{"formula": "S", "sg": "Pm-3m", "xc": "DFT (PBE)", "K_0 [GPa]": 83, "experimental value": "S (orthorhombic, Fddd): bulk modulus = 7.7 GPa"}
{"formula": "CoNiGeSi", "sg": "P21", "xc": "SevenNet-l3i5 (machine-learned potential)", "remark": "without LO-TO splitting", "highest-frequency Γ mode without LO–TO splitting [cm-1]": 377}